| compound | space group | system | method | remark | result |
|---|---|---|---|---|---|
| zirconium nitride (ZrN) | Fm-3m | under [221] uniaxial tensile stress | RPBE | not checked against measurements | engineering strain at the peak of the tensile stress–strain curve 30 % |
| added gallium atom in amorphous SiO<sub>2</sub> of low density | - | charge state q = +2, electron chemical potential at midgap, average over the cells' most stable sites | r2SCAN+rVV10 on r2SCAN geometries | not checked against measurements; the glass is a bond-switching model | solution energy relative to bulk Ga 4.45 eV; incorporation energy relative to an isolated Ga atom 1.42 eV |
| BiSbTe<sub>3</sub> | P2/m | phosphorus substitutional on tellurium, ordered alloy, site 2n, 1 × Sb + 2 × Bi at ⟨d⟩ = 3.04 Å, μ<sub>i</sub> = μ<sub>i</sub>(elemental) for every species | HSE06 | an unsure finite-size correction; not checked against measurements | defect formation energy with E<sub>F</sub> halfway between the VBM and CBM 0.89 eV; most stable charge state with the Fermi level at midgap -1 e; charge-state -1 formation energy (E<sub>F</sub> at the VB maximum) 1.21 eV |
| non-crystalline In–Ga–Zn oxide with [In]:[Ga]:[Zn] = 1:3:6 | - | Ga atom (bonded to 4 O; 3.09 Å from the defect) at an O vacancy with one H 3.7 Å away (charge -1; as H on metal; the missing O was bonded to 1 Ga and 3 Zn; the metals nearest to the vacant site are Ga at 1.3 Å, Ga at 1.7 Å, Zn at 2.3 Å, Zn at 3.3 Å and Zn at 3.4 Å) | HSE06 on r2SCAN geometries | such values missed their lab check; a learned potential made the glass; metals trap two of the electrons, and in HSE06 such forms are almost never as stable as charge +1 | ⁷¹Ga quadrupole coupling C_Q (eQV_zz/h) -20.4 MHz |
| As_Si at the (111) twin boundary of MnP-type NiSi | - | solute coverage of one atom per 1.14 nm² | r²SCAN | not checked against measurements; the cut leaves faces that lie above the crystal's plain ones | change in ideal work of separation per segregant atom, Rice-Wang thermodynamic model, segregant remaining at its as-fractured site (negative if embrittling) -0.81 eV; work of separation with solute minus that without, per area (solute not moved to another surface site after cleavage) -0.11 J/m2; energy to transfer the solute from a substitutional site in bulk NiSi to the free-surface site where cleavage leaves it -1.12 eV |
| α-cristobalite SiO<sub>2</sub>(101) with a single-silanol density of 4.9 nm⁻² | - | band of the symmetric N-C stretch of CH2 bonded to C and N (mixed with the Si-N stretch of N bonded to two C and Si; C-C stretch of CH3 bonded to C; one mode per cell) at the reacting site after the step O-H* + SiMe3(NEt2) → O-SiMe2(NEt2)* + CH4, simulation cell of 1.6 nm² | rev-vdW-DF2 | such values missed their lab check in r2SCAN+rVV10; the product may have lower forms | ν̃_harm 868 cm⁻¹ |
| the reaction Rh(acac)(CO)2* → Rh(CO)2* + acac* on Rh(211) precovered with 11.2 B per nm² | - | 1.78 nm² cell, acac: acetylacetonate | harmonic transition-state theory on optB88-vdW//rev-vdW-DF2 | the same calculation in rev-vdW-DF2 missed its lab check on clean surfaces' barriers; no saddle, and the path may rise further; may be too fast, as any rise to the separated fragments isn't counted | log10 of the reactive sticking probability at 300 °C 0.0 |
| reaction Ni(Me-amd)2* + O* → Ni(Me-amd)* + CH3NC(CH3)(O)NCH3* on Ni(111) | - | Me-amd: N,N'-dimethylacetamidinate | harmonic transition-state theory on rev-vdW-DF2 | this method missed its lab check on barriers; only an estimate, as no saddle converged | log10 of the forward rate coefficient in s⁻¹ per surface site at 200 °C, for unit coverages of the reactants -15.0; log10 of the forward rate coefficient in s⁻¹ per surface site at 300 °C, for unit coverages of the reactants -10.0; log10 of the forward rate coefficient in s⁻¹ per surface site at 400 °C, for unit coverages of the reactants -6.5; log10(k<sub>rev</sub>/s⁻¹) at 300 °C, per site at unit coverages 2.0 |
| a free-standing (110) film of 6 cation layers cut from rutile (P42/mnm) TiO2 | - | 2×1 cell, bare, doped with 2 La for Ti and 1 O vacancy per 38 Å² cell, dopants in the second cation layer | one-shot HSE06 on r2SCAN+rVV10 orbitals and geometries | not checked against measurements; one-shot gaps come out too wide in this compound; the k-mesh can miss a band edge | electron affinity (EA) at the face closest to the dopants 4.39 eV; depth of the conduction band minimum below the vacuum level of the far face 4.36 eV; calculated band gap E<sub>g</sub> (counting any surface states) 4.03 eV |
| a-InGaZnO<sub>4</sub> (6.9 OH/nm²) | - | gain peak (mostly the O-H stretch of hydrogen-bonded OH bonded to two Zn) in the infrared difference spectrum (after less before, reacting groups only, field normal to the surface, 20 cm-1 line width) of the step O-H* + O-ZnEt* → (O)2Zn* + C2H6 (earlier: ZnEt2 binds at O-H and loses Et as C2H6), simulation cell of 1.2 nm² | r2SCAN+rVV10 | such values missed their lab check in r2SCAN+rVV10; one small patch, and a learned potential made the glass; the product may have lower forms | ν̃_harm 3663 cm⁻¹ |
| zircon (ZrSiO<sub>4</sub>) | - | complex of a phosphorus substitutional on silicon and an yttrium substitutional on zirconium, lowest-energy configuration for each charge state | r²SCAN | the pair may not be bound; its two charges lie on unlike sites or axes; not checked against measurements | charge-state transition level (2-/0) referenced to the VBM 5.03 eV; pressure coefficient of the (0/-2) charge transition level with respect to the valence band edge 24 meV/GPa; pressure coefficient of E<sub>C</sub> − ε(0/-2) 4 meV/GPa |
| cubic Y2O3 | Ia-3 | N on O's site next to a vacancy of Y, charge -1, spin 1/2, on the Y site with 6 O at a mean 2.28 Å, about C1 symmetry, nucleus: Y with 6 O at 2.24 to 2.33 Å, 5.0 Å from the atom with the most spin | DD-PBE0 on HSE06 geometries | this charge is never the stable one; the isotropic part lacks core polarization | isotropic HFCC of ⁸⁹Y -1.88 MHz; anisotropic ⁸⁹Y hyperfine parameter b (A∥ = a + 2b) -0.20 MHz |
| MoO<sub>2</sub>BrF + HF → MoO<sub>2</sub>F<sub>2</sub> + HBr (gas-phase protonolysis) | - | - | PW6B95-D3(BJ)//ωB97X-D3(BJ) | the same calculation in ωB97M-V missed its lab check on transition metals' reaction enthalpies | Δ<sub>r</sub>H(298 K) 6.9 kJ/mol |
| bare monoclinic ZrO2(001) | - | ordered monolayer of the alcohol C4H10O (R-OH → RO* + H*, R = butyl, H* on a surface anion) | rev-vdW-DF2 | this kind of calculation missed its lab check | molecular surface concentration (2.48 or 3.73, whichever has the lower energy per molecule) 2.48 molecules/nm² |
| pristine Ru(0001) | - | band of the bend of SiH bonded to three Ru (mixed with the wag of H bonded to Ru and Si; antisymmetric stretch of H bonded to Ru and Si; the 3rd highest in wavenumber of 3 such; one mode per cell) at the reacting site before the step Cl* + SiH3* → SiH3Cl (earlier: SiH3Cl dissociates at its bond to Cl), simulation cell of 1.0 nm² | rev-vdW-DF2 | such values missed their lab check in r2SCAN+rVV10 | ν̃_harm 476 cm⁻¹ |
| 4H-SiC (0001) bearing a single OH on each uppermost Si atom | - | ordered monolayer of the aminosilane C14H16F17NSi (O-H* + R-SiMe2(NMe2) → O-SiMe2R* + HNMe2, R = 1H,1H,2H,2H-perfluorodecyl), coverage 2.44 molecules nm⁻², 1 per surface cell | r2SCAN+rVV10 on rev-vdW-DF2 geometries | this kind of calculation missed its lab check; on the hexagonally stacked one of this polytype's two terraces; such changes were mostly too negative; the uncoated slab has two close forms, which differ in work function | WF shift vs. uncoated substrate (flat-band vacuum-level step) 0.50 eV |